Relaxed structures from a DFT study of SiH3N(CH3)2 adsorbed on Si-terminated C54-TiSi2(111) precovered with 3.7 N(CH3)2 per nm²

They can include metastable forms and reference structures, such as a clean host or a free molecule. Learned potentials proposed many of the starting structures, and made any amorphous part.

A slab (C12H39N6Si49Ti24), relaxed in rev-vdW-DF2 with the first 30 atoms held:
130
Lattice="11.8869 0 0 -3.2621 11.4608 0 0 0 27.5" pbc="T T F"
Si 0.07 2.651 6
Si 6.014 2.651 6
Si 2.945 6.471 6
Si 8.889 6.471 6
Si -0.123 10.292 6
Si 5.82 10.292 6
Si 3.042 1.896 6.934
Si 8.986 1.896 6.934
Si -0.026 5.716 6.934
Si 5.917 5.716 6.934
Si 2.849 9.536 6.934
Si 8.792 9.536 6.934
Ti 5.072 0.384 7.256
Ti 11.016 0.384 7.256
Ti 2.004 4.204 7.256
Ti 7.947 4.204 7.256
Ti -1.065 8.024 7.256
Ti 4.879 8.024 7.256
Ti -0.968 3.448 8.19
Ti 4.975 3.448 8.19
Ti 1.907 7.269 8.19
Ti 7.85 7.269 8.19
Ti -1.162 11.089 8.19
Ti 4.782 11.089 8.19
Si 1.062 1.936 8.512
Si 7.005 1.936 8.512
Si 3.937 5.757 8.512
Si 9.88 5.757 8.512
Si 0.868 9.577 8.512
Si 6.812 9.577 8.512
Si 3.999 1.211 9.45
Si 6.857 5.023 9.444
Si 3.796 8.838 9.445
Si 9.93 1.201 9.453
Si 0.915 5.015 9.453
Si -2.151 8.85 9.455
Si 2.924 3.456 9.74
Si 8.866 3.456 9.721
Si -0.143 7.266 9.703
Si 5.797 7.278 9.739
Si 2.734 11.094 9.711
Si 8.663 11.1 9.738
Si -0.224 10.341 10.541
Si -0.048 2.728 10.576
Si 5.906 2.7 10.586
Si 2.84 6.544 10.559
Si 8.764 6.511 10.571
Si 5.699 10.365 10.562
Ti 1.996 1.176 11.129
Ti 7.938 1.196 11.136
Ti -1.08 5.033 11.149
Ti 4.865 5.001 11.117
Ti 1.803 8.826 11.094
Ti 7.728 8.805 11.112
Ti 4.986 0.415 11.875
Ti 7.819 4.191 11.896
Ti -1.16 8.029 11.869
Ti 10.915 0.389 12.007
Ti 1.92 4.196 12.003
Ti 4.774 8.025 11.999
Si 3.996 2.7 12.195
Si 9.879 2.758 12.232
Si 6.84 6.508 12.198
Si 0.877 6.565 12.183
Si -2.255 10.313 12.15
Si 3.734 10.395 12.21
Si 0.324 2.368 12.928
Si 3.191 6.181 12.909
Si 6.053 10.008 12.908
Si 0.061 10.217 12.903
Si 9.118 6.323 13.108
Si 6.275 2.484 13.185
N 1.155 3.463 14.114
N 3.957 7.303 14.107
N 6.913 11.041 14.119
H 2.321 8.652 14.224
H 8.604 0.989 14.34
H -0.46 4.831 14.287
H 8.347 9.497 14.442
H 2.649 1.996 14.492
H 5.465 5.867 14.517
H -0.656 7.425 14.612
N 9.339 6.518 14.843
C 9.39 0.515 14.939
H 4.817 0.72 14.894
N 6.33 2.18 14.915
C 0.338 4.399 14.902
C 3.098 8.222 14.87
C 2.152 2.833 15.001
C 4.926 6.678 15.026
C 7.883 10.335 14.981
H 7.935 3.496 15.214
H 10.053 1.302 15.341
H 2.922 3.572 15.285
H 0.975 5.217 15.282
H 3.706 9.049 15.278
H 8.679 11.032 15.292
H 7.5 5.681 15.395
C -1.433 7.274 15.382
H 5.658 7.432 15.362
C 5.495 1.22 15.603
H 2.615 7.689 15.711
C 7.211 2.912 15.802
H -0.123 3.881 15.767
C 8.348 6.205 15.85
H -1.743 8.272 15.751
H 5.658 11.445 15.791
H 1.663 2.458 15.919
H 4.409 6.262 15.913
H 7.38 9.941 15.886
H 0.673 9.573 16.035
H -0.875 11.428 16.019
H 6.106 0.435 16.096
H -0.973 6.736 16.235
H 7.969 7.124 16.343
H 4.884 1.707 16.391
H 7.775 2.223 16.461
H 6.649 3.606 16.461
H 8.774 5.559 16.643
C 0.57 9.494 17.134
C -0.986 11.351 17.117
H 1.252 0.194 17.381
H 0.688 8.437 17.413
N -0.734 9.986 17.545
H 2.978 0.619 17.574
H 1.406 10.066 17.588
H 8.869 9.675 18.75
H -1.388 7.828 18.84
Si -1.576 9.307 18.888
H -1.121 9.78 20.241

A slab (C12H39N6Si49Ti24), relaxed in rev-vdW-DF2 with the first 30 atoms held:
130
Lattice="11.8869 0 0 -3.2621 11.4608 0 0 0 27.5" pbc="T T F"
Si 0.07 2.651 6
Si 6.014 2.651 6
Si 2.945 6.471 6
Si 8.889 6.471 6
Si -0.123 10.292 6
Si 5.82 10.292 6
Si 3.042 1.896 6.934
Si 8.986 1.896 6.934
Si -0.026 5.716 6.934
Si 5.917 5.716 6.934
Si 2.849 9.536 6.934
Si 8.792 9.536 6.934
Ti 5.072 0.384 7.256
Ti 11.016 0.384 7.256
Ti 2.004 4.204 7.256
Ti 7.947 4.204 7.256
Ti -1.065 8.024 7.256
Ti 4.879 8.024 7.256
Ti -0.968 3.448 8.19
Ti 4.975 3.448 8.19
Ti 1.907 7.269 8.19
Ti 7.85 7.269 8.19
Ti -1.162 11.089 8.19
Ti 4.782 11.089 8.19
Si 1.062 1.936 8.512
Si 7.005 1.936 8.512
Si 3.937 5.757 8.512
Si 9.88 5.757 8.512
Si 0.868 9.577 8.512
Si 6.812 9.577 8.512
Si 3.999 1.211 9.45
Si 6.856 5.023 9.444
Si 3.796 8.838 9.445
Si 9.93 1.201 9.453
Si 0.915 5.014 9.453
Si -2.151 8.85 9.454
Si 2.924 3.455 9.74
Si 8.866 3.455 9.721
Si -0.143 7.266 9.703
Si 5.797 7.278 9.739
Si 2.734 11.094 9.711
Si 8.663 11.1 9.738
Si -0.225 10.34 10.541
Si -0.048 2.728 10.577
Si 5.906 2.7 10.586
Si 2.839 6.543 10.559
Si 8.763 6.511 10.571
Si 5.699 10.364 10.561
Ti 1.996 1.177 11.13
Ti 7.939 1.196 11.137
Ti -1.081 5.033 11.148
Ti 4.864 5.001 11.117
Ti 1.803 8.826 11.094
Ti 7.727 8.804 11.112
Ti 4.985 0.415 11.875
Ti 7.818 4.19 11.896
Ti -1.161 8.028 11.87
Ti 10.915 0.388 12.008
Ti 1.92 4.196 12.002
Ti 4.773 8.026 11.998
Si -2.255 10.312 12.15
Si 3.997 2.7 12.196
Si 9.88 2.758 12.232
Si 6.839 6.507 12.198
Si 0.876 6.565 12.183
Si 3.733 10.395 12.21
Si 0.326 2.367 12.929
Si 3.189 6.183 12.909
Si 6.051 10.009 12.907
Si 0.06 10.215 12.903
Si 9.116 6.322 13.107
Si 6.277 2.48 13.186
N 1.155 3.468 14.112
N 3.954 7.305 14.108
N 6.915 11.035 14.119
H 2.318 8.655 14.224
H 8.614 0.991 14.345
H -0.465 4.83 14.283
H 8.34 9.481 14.435
H 2.654 2.006 14.494
H 5.461 5.868 14.519
H -0.664 7.423 14.617
N 9.333 6.51 14.843
C 9.399 0.51 14.944
H 4.812 0.714 14.888
N 6.332 2.169 14.915
C 0.334 4.402 14.899
C 3.095 8.225 14.87
C 2.155 2.844 15
C 4.923 6.68 15.027
C 7.884 10.321 14.977
H 7.941 3.477 15.222
H 10.065 1.293 15.348
H 2.923 3.587 15.28
H 0.969 5.223 15.276
H 3.703 9.052 15.279
H 8.685 11.012 15.287
H 7.497 5.663 15.388
C -1.442 7.268 15.386
H 5.655 7.434 15.363
C 5.492 1.21 15.599
H 2.611 7.693 15.711
C 7.213 2.894 15.806
H -0.124 3.885 15.765
C 8.342 6.189 15.847
H -1.755 8.264 15.757
H 5.664 11.44 15.793
H 1.668 2.472 15.921
H 4.406 6.265 15.915
H 7.38 9.929 15.883
H -0.864 11.441 15.991
H 6.1 0.42 16.089
H 0.648 9.552 16.062
H -0.981 6.728 16.238
H 7.959 7.104 16.345
H 4.883 1.696 16.389
H 7.772 2.201 16.465
H 6.653 3.59 16.465
H 8.77 5.54 16.637
C -1.001 11.374 17.087
C 0.515 9.487 17.159
H 1.238 0.243 17.324
H 0.606 8.431 17.452
N -0.789 10.009 17.53
H 2.968 0.63 17.555
H 1.349 10.049 17.629
H 8.771 9.755 18.665
H -1.532 7.872 18.815
Si -1.688 9.355 18.85
H -1.265 9.825 20.214

A slab (C12H39N6Si49Ti24), relaxed in rev-vdW-DF2 with the first 30 atoms held:
130
Lattice="11.8869 0 0 -3.2621 11.4608 0 0 0 27.5" pbc="T T F"
Si 0.07 2.651 6
Si 6.014 2.651 6
Si 2.945 6.471 6
Si 8.889 6.471 6
Si -0.123 10.292 6
Si 5.82 10.292 6
Si 3.042 1.896 6.934
Si 8.986 1.896 6.934
Si -0.026 5.716 6.934
Si 5.917 5.716 6.934
Si 2.849 9.536 6.934
Si 8.792 9.536 6.934
Ti 5.072 0.384 7.256
Ti 11.016 0.384 7.256
Ti 2.004 4.204 7.256
Ti 7.947 4.204 7.256
Ti -1.065 8.024 7.256
Ti 4.879 8.024 7.256
Ti -0.968 3.448 8.19
Ti 4.975 3.448 8.19
Ti 1.907 7.269 8.19
Ti 7.85 7.269 8.19
Ti -1.162 11.089 8.19
Ti 4.782 11.089 8.19
Si 1.062 1.936 8.512
Si 7.005 1.936 8.512
Si 3.937 5.757 8.512
Si 9.88 5.757 8.512
Si 0.868 9.577 8.512
Si 6.812 9.577 8.512
Si 0.934 5.02 9.439
Si 6.846 5.02 9.433
Si -2.136 8.855 9.445
Si 3.765 8.856 9.427
Si 3.976 1.198 9.462
Si 9.938 1.219 9.458
Si 2.939 3.445 9.71
Si 8.862 3.465 9.695
Si -0.147 7.278 9.734
Si 2.737 11.104 9.726
Si 8.69 11.111 9.74
Si 5.792 7.285 9.765
Si 5.724 10.416 10.521
Si -0.049 2.674 10.567
Si 5.871 2.675 10.584
Si 8.808 6.542 10.591
Si 2.837 6.558 10.574
Si -0.26 10.37 10.572
Ti 7.927 1.203 11.123
Ti -1.038 4.983 11.106
Ti 4.874 4.979 11.111
Ti 7.761 8.846 11.101
Ti 1.988 1.208 11.21
Ti 1.762 8.849 11.15
Ti 4.991 0.406 11.895
Ti 7.789 4.127 11.861
Ti 1.911 4.193 11.856
Ti 10.924 0.428 11.959
Ti -1.184 8.004 11.986
Ti 4.833 7.981 12.148
Si 3.972 2.707 12.246
Si 9.901 2.731 12.198
Si 0.922 6.526 12.187
Si 6.876 6.478 12.18
Si -2.153 10.359 12.233
Si 3.743 10.363 12.206
Si 6.128 10.041 12.835
Si 9.204 5.966 12.912
Si 3.222 6.139 13.023
Si 0.257 2.597 13.13
Si 0.137 10.041 13.06
Si 6.262 2.537 13.198
H 5.63 8.49 13.73
H 8.058 0.688 14.125
N -1.974 7.137 14.095
N 6.685 11.182 14.101
H 8.148 8.281 14.262
H -0.29 5.902 14.477
H 2.285 9.088 14.56
H 8.568 10.367 14.578
H 5.213 4.611 14.712
Si 4.717 7.363 14.721
C 8.908 0.499 14.787
N 0.462 10.089 14.801
N 0.372 2.722 14.906
C 8.933 7.869 14.907
H 2.301 1.892 14.978
N 6.359 2.418 14.957
H 3.671 3.79 15.03
N 3.571 5.898 14.973
C -0.923 6.633 14.995
H 4.834 0.994 15.121
H 9.324 1.463 15.107
H 10.364 3.597 15.148
H 7.939 3.794 15.068
C 7.729 10.856 15.077
C 4.288 4.661 15.295
H -0.299 7.479 15.326
H -1.371 10.947 15.327
H 5.944 6.834 15.411
H -2.449 8.686 15.443
C 1.698 9.576 15.35
H 11.357 0.332 15.526
H 1.833 6.954 15.517
H 1.701 5.181 15.62
C 1.515 2.254 15.659
C 7.281 3.218 15.739
H 8.463 7.2 15.653
H 4.139 8.386 15.655
H 5.281 11.411 15.678
C 5.507 1.578 15.767
C -0.684 3.228 15.755
C 2.366 6.042 15.797
H 2.328 10.365 15.8
C -0.459 10.567 15.804
H -1.373 6.153 15.885
H 7.34 10.203 15.885
H 1.489 8.84 16.151
H 1.234 1.426 16.34
H 1.941 3.053 16.298
H 6.106 0.873 16.379
H 10.82 2.446 16.444
H 7.91 2.585 16.394
H 6.752 3.937 16.396
H -0.322 4.06 16.392
H 4.532 4.639 16.372
H -0.021 11.386 16.408
H 4.89 2.169 16.476
H -0.738 9.759 16.513
H 2.635 6.091 16.867

A slab (C12H39N6Si49Ti24), relaxed in rev-vdW-DF2 with the first 30 atoms held:
130
Lattice="11.8869 0 0 -3.2621 11.4608 0 0 0 27.5" pbc="T T F"
Si 0.07 2.651 6
Si 6.014 2.651 6
Si 2.945 6.471 6
Si 8.889 6.471 6
Si -0.123 10.292 6
Si 5.82 10.292 6
Si 3.042 1.896 6.934
Si 8.986 1.896 6.934
Si -0.026 5.716 6.934
Si 5.917 5.716 6.934
Si 2.849 9.536 6.934
Si 8.792 9.536 6.934
Ti 5.072 0.384 7.256
Ti 11.016 0.384 7.256
Ti 2.004 4.204 7.256
Ti 7.947 4.204 7.256
Ti -1.065 8.024 7.256
Ti 4.879 8.024 7.256
Ti -0.968 3.448 8.19
Ti 4.975 3.448 8.19
Ti 1.907 7.269 8.19
Ti 7.85 7.269 8.19
Ti -1.162 11.089 8.19
Ti 4.782 11.089 8.19
Si 1.062 1.936 8.512
Si 7.005 1.936 8.512
Si 3.937 5.757 8.512
Si 9.88 5.757 8.512
Si 0.868 9.577 8.512
Si 6.812 9.577 8.512
Si 3.999 1.212 9.45
Si 6.858 5.024 9.444
Si 3.796 8.839 9.445
Si 9.929 1.201 9.454
Si 0.915 5.014 9.452
Si -2.151 8.85 9.454
Si 2.923 3.456 9.739
Si 8.866 3.457 9.72
Si -0.143 7.266 9.703
Si 5.797 7.279 9.739
Si 2.734 11.093 9.711
Si 8.663 11.099 9.738
Si -0.225 10.341 10.541
Si -0.049 2.727 10.575
Si 5.906 2.701 10.585
Si 2.839 6.544 10.56
Si 8.765 6.511 10.573
Si 5.7 10.366 10.563
Ti 1.995 1.176 11.129
Ti 7.936 1.198 11.135
Ti -1.078 5.032 11.149
Ti 4.866 5 11.116
Ti 1.803 8.826 11.094
Ti 7.729 8.806 11.115
Ti 4.987 0.416 11.876
Ti 7.821 4.195 11.896
Ti -1.16 8.03 11.869
Ti 10.91 0.391 12.005
Ti 1.918 4.193 12.004
Ti 4.773 8.023 12
Si 3.993 2.699 12.192
Si 9.876 2.761 12.232
Si 6.844 6.509 12.199
Si 0.877 6.566 12.186
Si -2.257 10.316 12.154
Si 3.735 10.393 12.209
Si 0.317 2.37 12.927
Si 3.192 6.174 12.907
Si 6.056 10.002 12.907
Si 0.06 10.219 12.902
Si 9.121 6.338 13.117
Si 6.265 2.498 13.184
N 1.158 3.45 14.117
N 3.964 7.292 14.104
N 6.885 11.064 14.115
H 2.336 8.649 14.224
H 8.543 0.981 14.306
H -0.441 4.835 14.3
H 2.63 1.955 14.483
H 5.466 5.848 14.512
H 8.373 9.58 14.467
H -0.662 7.453 14.643
C 9.333 0.528 14.918
H 4.77 0.767 14.906
N 6.302 2.213 14.915
C 0.351 4.389 14.913
N 9.341 6.522 14.856
C 3.108 8.21 14.869
C 2.147 2.797 14.998
C 4.929 6.659 15.022
C 7.859 10.394 14.998
H 7.932 3.498 15.215
H 9.975 1.333 15.319
H 2.93 3.522 15.286
H 0.998 5.196 15.299
H 3.719 9.031 15.285
H 8.612 11.126 15.333
H 7.503 5.675 15.391
C -1.442 7.287 15.406
H 5.663 7.41 15.361
C 5.441 1.282 15.613
H 2.618 7.675 15.706
C 7.191 2.933 15.801
H -0.116 3.87 15.773
H -1.771 8.28 15.773
H 5.602 11.457 15.768
H 1.656 2.421 15.915
H 4.41 6.243 15.907
C 8.346 6.199 15.855
H 7.349 9.974 15.888
H 0.932 9.681 16.026
H -1.064 11.012 16.004
H 6.035 0.507 16.138
H -0.98 6.753 16.261
H 4.819 1.793 16.375
H 7.96 7.113 16.352
H 7.735 2.237 16.47
H 6.639 3.644 16.451
H 8.769 5.547 16.646
C 0.945 9.682 17.133
C -1.088 10.999 17.111
H -1.756 10.167 17.419
H 1.723 0.48 17.455
H 0.477 8.734 17.472
H 1.995 9.68 17.461
N 0.259 10.859 17.632
Si 4.009 0.174 19.092
H 5.502 0.213 19.107
H 3.43 1.55 19.086
H 0.302 10.964 20.361

A slab (C12H39N6Si49Ti24), relaxed in rev-vdW-DF2 with the first 30 atoms held:
130
Lattice="11.8869 0 0 -3.2621 11.4608 0 0 0 27.5" pbc="T T F"
Si 0.07 2.651 6
Si 6.014 2.651 6
Si 2.945 6.471 6
Si 8.889 6.471 6
Si -0.123 10.292 6
Si 5.82 10.292 6
Si 3.042 1.896 6.934
Si 8.986 1.896 6.934
Si -0.026 5.716 6.934
Si 5.917 5.716 6.934
Si 2.849 9.536 6.934
Si 8.792 9.536 6.934
Ti 5.072 0.384 7.256
Ti 11.016 0.384 7.256
Ti 2.004 4.204 7.256
Ti 7.947 4.204 7.256
Ti -1.065 8.024 7.256
Ti 4.879 8.024 7.256
Ti -0.968 3.448 8.19
Ti 4.975 3.448 8.19
Ti 1.907 7.269 8.19
Ti 7.85 7.269 8.19
Ti -1.162 11.089 8.19
Ti 4.782 11.089 8.19
Si 1.062 1.936 8.512
Si 7.005 1.936 8.512
Si 3.937 5.757 8.512
Si 9.88 5.757 8.512
Si 0.868 9.577 8.512
Si 6.812 9.577 8.512
Si 3.985 1.194 9.443
Si 9.954 1.217 9.442
Si 0.921 5.029 9.459
Si 6.871 5.032 9.471
Si -2.153 8.847 9.454
Si 3.779 8.85 9.455
Si 2.928 3.444 9.719
Si 8.875 3.461 9.744
Si -0.142 7.284 9.731
Si 5.806 7.288 9.74
Si 2.73 11.102 9.711
Si 8.69 11.095 9.718
Si 2.815 6.527 10.541
Si 5.706 10.331 10.533
Si -0.036 2.725 10.578
Si 5.923 2.74 10.598
Si 8.765 6.545 10.587
Si -0.264 10.316 10.598
Ti 2.011 1.191 11.136
Ti 7.975 1.16 11.108
Ti 7.753 8.854 11.149
Ti -1.087 5.028 11.161
Ti 4.86 5.032 11.156
Ti 1.811 8.818 11.19
Ti 4.902 0.321 11.88
Ti 10.918 0.412 11.867
Ti 1.92 4.232 11.895
Ti -1.205 8.06 11.898
Ti 7.855 4.173 11.995
Ti 4.848 8.041 11.983
Si 3.958 2.717 12.204
Si 9.972 2.724 12.209
Si 0.814 6.545 12.234
Si 3.724 10.346 12.192
Si 6.925 6.554 12.261
Si -2.202 10.374 12.259
Si 6.299 2.167 12.902
Si 3.075 6.471 13.025
Si 5.979 10.338 13.041
Si 0.401 2.42 13.111
Si 9.209 6.179 13.133
Si 0.057 10.222 13.211
H 5.295 7.712 13.872
N 7.075 3.354 14.035
H 5.374 4.59 14.106
H 8.679 2.036 14.466
H -0.48 5.104 14.564
N 0.609 2.233 14.844
C 6.13 4.181 14.787
H 1.423 8.148 14.817
H 7.472 8.654 14.759
H 2.41 3.281 14.852
N 9.499 5.945 14.877
H 3.321 9.453 14.922
N 5.78 9.896 14.945
H 10.831 1.014 15.03
C 8.069 2.797 14.97
N 3.174 6.953 14.962
Si 4.429 8.46 14.958
H -1.597 8.762 15.008
N -0.01 10.135 14.967
H 4.789 0.083 15.193
H 8.729 3.604 15.318
H 6.665 5.009 15.271
C -1.166 5.357 15.386
C 7.088 9.427 15.44
H 4.355 11.401 15.353
H 1.178 6.512 15.496
H 7.679 6.763 15.533
C 1.856 7.375 15.464
H 7.817 10.249 15.454
C 1.688 2.859 15.569
H 5.618 3.583 15.568
H 3.207 4.925 15.618
C -0.299 1.487 15.674
H 4.77 5.789 15.714
C -0.987 9.362 15.702
H 7.565 2.339 15.843
C 3.689 5.885 15.84
C 0.829 10.959 15.813
C 5.253 10.966 15.811
C 8.638 6.415 15.938
H 9.259 0.295 15.971
H 10.515 4.425 15.953
H -0.661 6.051 16.085
H 0.228 0.69 16.236
H 2.226 2.124 16.2
H 1.328 3.671 16.235
H 4.911 8.077 16.338
H -1.666 10.015 16.289
H 3.486 0.207 16.413
H 11.07 2.131 16.418
H -0.501 8.67 16.42
H 9.097 7.252 16.504
H 1.964 7.781 16.488
H 6.987 9.009 16.457
H 1.421 10.344 16.521
H 8.431 5.607 16.67
H 4.979 10.542 16.797
H 3.5 6.149 16.894

A slab (C12H39N6Si49Ti24), relaxed in rev-vdW-DF2 with the first 30 atoms held:
130
Lattice="11.8869 0 0 -3.2621 11.4608 0 0 0 27.5" pbc="T T F"
Si 0.07 2.651 6
Si 6.014 2.651 6
Si 2.945 6.471 6
Si 8.889 6.471 6
Si -0.123 10.292 6
Si 5.82 10.292 6
Si 3.042 1.896 6.934
Si 8.986 1.896 6.934
Si -0.026 5.716 6.934
Si 5.917 5.716 6.934
Si 2.849 9.536 6.934
Si 8.792 9.536 6.934
Ti 5.072 0.384 7.256
Ti 11.016 0.384 7.256
Ti 2.004 4.204 7.256
Ti 7.947 4.204 7.256
Ti -1.065 8.024 7.256
Ti 4.879 8.024 7.256
Ti -0.968 3.448 8.19
Ti 4.975 3.448 8.19
Ti 1.907 7.269 8.19
Ti 7.85 7.269 8.19
Ti -1.162 11.089 8.19
Ti 4.782 11.089 8.19
Si 1.062 1.936 8.512
Si 7.005 1.936 8.512
Si 3.937 5.757 8.512
Si 9.88 5.757 8.512
Si 0.868 9.577 8.512
Si 6.812 9.577 8.512
Si 3.961 1.227 9.414
Si 9.929 1.217 9.428
Si 0.908 5.016 9.447
Si 6.854 5.03 9.449
Si -2.154 8.846 9.432
Si 3.783 8.845 9.438
Si 2.919 3.47 9.743
Si 8.866 3.466 9.744
Si -0.147 7.262 9.672
Si 5.79 7.278 9.731
Si 2.712 11.117 9.743
Si 8.651 11.11 9.719
Si -0.214 10.375 10.495
Si -0.028 2.748 10.595
Si 5.934 2.752 10.568
Si 2.835 6.542 10.568
Si 8.749 6.487 10.574
Si 5.724 10.36 10.557
Ti 1.985 1.171 11.121
Ti 7.959 1.191 11.116
Ti -1.101 5.029 11.133
Ti 4.85 5.014 11.125
Ti 1.784 8.812 11.07
Ti 7.733 8.784 11.083
Ti -1.187 7.978 11.82
Ti 10.927 0.377 12.014
Ti 1.917 4.204 12.002
Ti 7.859 4.263 11.981
Ti 4.758 8.027 11.972
Ti 4.988 0.34 12.088
Si 0.874 6.549 12.141
Si -2.259 10.289 12.072
Si 3.784 10.357 12.142
Si 3.984 2.672 12.156
Si 9.91 2.732 12.176
Si 6.82 6.535 12.19
Si 0.022 10.005 12.794
Si 0.406 2.297 12.947
Si 6.421 2.3 12.902
Si 3.223 6.17 12.925
Si 6.121 9.946 12.9
Si 9.086 6.493 13.174
H 5.439 0.049 13.936
N 1.055 3.568 14.08
H -0.751 4.698 14.111
N 3.87 7.442 14.057
H 2.06 8.542 14.053
N 7.041 10.916 14.124
N 6.909 3.419 14.22
H 8.519 9.399 14.344
H 4.98 4.29 14.393
H 8.68 0.743 14.452
H 8.908 2.801 14.527
H 2.839 2.535 14.602
H 5.666 6.466 14.567
H -0.642 7.502 14.664
C 2.886 8.299 14.73
C 0.078 4.423 14.775
N 9.29 6.749 14.92
C 8.069 10.219 14.919
Si 0.867 11.357 14.872
C 9.523 0.32 15.01
H 2.736 0.438 14.966
C 5.77 3.883 15.039
C 4.909 7.099 15.035
H 3.371 9.238 15.047
C 2.089 3.191 15.057
C 8.061 3.182 15.104
H 0.579 5.346 15.113
H -3.02 10.927 15.207
H 0.826 9.911 15.313
H 10.155 1.142 15.39
H 2.596 4.105 15.416
C -1.424 7.435 15.437
H 5.4 8.027 15.379
H 7.4 6.087 15.516
H 5.354 3.038 15.62
H 8.376 4.132 15.557
H 2.474 7.796 15.628
H 6.826 0.154 15.704
H -0.334 3.899 15.661
H 6.102 4.66 15.742
H -1.655 8.468 15.767
H 7.617 9.801 15.839
H 7.811 2.475 15.915
H 1.636 2.677 15.927
H 4.479 6.579 15.915
C 8.272 6.597 15.934
H 5.875 11.209 15.876
N 4.885 0.766 16.221
H -1.009 6.893 16.31
H 7.938 7.577 16.332
C 6.215 0.326 16.602
H 8.645 6.009 16.798
H 3.048 1.324 17.09
H 6.72 1.089 17.222
H 2.938 10.843 17.192
C 4.061 1.026 17.392
H 4.497 1.845 17.995
H 3.97 0.14 18.057

A slab (C12H39N6Si49Ti24), relaxed in rev-vdW-DF2 with the first 30 atoms held:
130
Lattice="11.8869 0 0 -3.2621 11.4608 0 0 0 27.5" pbc="T T F"
Si 0.07 2.651 6
Si 6.014 2.651 6
Si 2.945 6.471 6
Si 8.889 6.471 6
Si -0.123 10.292 6
Si 5.82 10.292 6
Si 3.042 1.896 6.934
Si 8.986 1.896 6.934
Si -0.026 5.716 6.934
Si 5.917 5.716 6.934
Si 2.849 9.536 6.934
Si 8.792 9.536 6.934
Ti 5.072 0.384 7.256
Ti 11.016 0.384 7.256
Ti 2.004 4.204 7.256
Ti 7.947 4.204 7.256
Ti -1.065 8.024 7.256
Ti 4.879 8.024 7.256
Ti -0.968 3.448 8.19
Ti 4.975 3.448 8.19
Ti 1.907 7.269 8.19
Ti 7.85 7.269 8.19
Ti -1.162 11.089 8.19
Ti 4.782 11.089 8.19
Si 1.062 1.936 8.512
Si 7.005 1.936 8.512
Si 3.937 5.757 8.512
Si 9.88 5.757 8.512
Si 0.868 9.577 8.512
Si 6.812 9.577 8.512
Si 3.991 1.191 9.449
Si 9.928 1.204 9.448
Si 3.786 8.842 9.443
Si 0.924 5.029 9.456
Si 6.864 5.021 9.453
Si -2.137 8.85 9.462
Si 2.934 3.447 9.725
Si 8.862 3.463 9.743
Si -0.144 7.28 9.738
Si 5.804 7.275 9.717
Si 2.733 11.096 9.712
Si 8.678 11.093 9.709
Si -0.041 2.716 10.559
Si 5.906 2.725 10.577
Si 2.83 6.526 10.576
Si 8.788 6.562 10.577
Si -0.244 10.324 10.581
Si 5.683 10.321 10.573
Ti 1.998 1.198 11.148
Ti 7.949 1.173 11.134
Ti -1.074 5.014 11.13
Ti 4.874 5.02 11.137
Ti 1.8 8.819 11.113
Ti 7.736 8.849 11.144
Ti 4.964 0.386 11.898
Ti 10.881 0.36 11.86
Ti 1.916 4.227 11.892
Ti 4.753 8.025 11.878
Ti 7.859 4.191 12.016
Ti -1.155 8.05 11.984
Si 3.934 2.745 12.24
Si 9.965 2.703 12.212
Si 0.918 6.533 12.209
Si 6.811 6.568 12.221
Si 3.724 10.332 12.21
Si -2.247 10.374 12.205
Si 6.242 2.337 12.925
Si 9.146 6.195 12.924
Si 0.353 2.366 13.046
Si 0.101 10.214 12.959
Si 3.208 6.333 13.147
Si 5.931 10.314 13.153
N 7.077 3.416 14.118
N -1.953 7.32 14.11
H 5.474 4.8 14.291
H 8.256 8.612 14.257
H 8.601 1.973 14.491
H -0.412 5.91 14.505
H 2.429 1.189 14.58
N 0.68 2.349 14.781
C 6.256 4.346 14.911
N 3.305 6.149 14.886
C 9.08 8.241 14.879
N 5.89 10.409 14.912
C 8.03 2.747 15.024
H 1.818 4.675 14.985
C -0.959 6.712 15.018
H 7.876 11.102 15.001
H 4.884 7.528 15.071
H 3.869 9.866 15.108
H -0.989 3.53 15.234
H -2.208 9.103 15.22
H 6.897 5.148 15.316
H -0.232 7.476 15.344
C 1.778 1.601 15.366
H 8.734 3.495 15.426
C 2.464 5.261 15.656
C 4.212 6.928 15.705
C 4.678 10.314 15.701
C 7.011 10.941 15.664
C -0.2 2.966 15.751
H 5.777 3.815 15.756
H 8.656 7.731 15.766
H 7.494 2.279 15.871
H -1.457 6.291 15.913
H 1.398 0.757 15.976
H 2.392 2.241 16.027
H 4.338 11.314 16.042
H 10.017 0.45 16.134
H 1.063 9.875 16.081
H 3.073 4.55 16.25
H 4.832 6.271 16.347
H 11.206 2.213 16.405
H 0.353 3.664 16.407
H 1.823 5.82 16.369
H 3.658 7.613 16.375
H 7.31 10.251 16.478
H 4.836 9.695 16.606
H 1.296 8.445 17.126
C 1.408 9.549 17.08
H -1.148 10.266 17.051
H 2.478 9.786 17.16
C -0.767 9.972 18.047
N 0.659 10.229 18.123
H -1.017 8.9 18.192
H -1.307 10.556 18.805
H 2.767 11.133 19.348
Si 1.411 10.581 19.641
H 3.817 0.113 20.354
H 1.585 9.399 20.555
